Computed values

We ran r2SCAN+rVV10 on Ra2PtUO6 (space group I4/m, No. 87) and found that its heat of formation is -2.75 eV/atom.
When KAgBi2O4 (space group C2/m, No. 12) is calculated with HSE06, the heat of formation is -1.01 eV/atom.
We ran r2SCAN on VPt6Be (space group Fm-3m) and found that its heat of formation is -0.41 eV/atom.
We ran r2SCAN on Au7B (space group R-3, No. 148) (treated as non-magnetic) and found that its heat of formation is 0.20 eV/atom.
When AlThTe3 (space group R-3, No. 148) is calculated with r2SCAN+rVV10, the heat of formation is -0.90 eV/atom.
We ran r2SCAN on CsTl4F5 (space group P2_1/m, No. 11) and found that its heat of formation is -2.05 eV/atom.
We ran r2SCAN on Ti2O(PO4)2 (space group I4/m, No. 87) and found that its heat of formation is -2.82 eV/atom.
We ran r2SCAN on Li7Ag5Se6 (space group C2, No. 5) and found that its heat of formation is -0.87 eV/atom.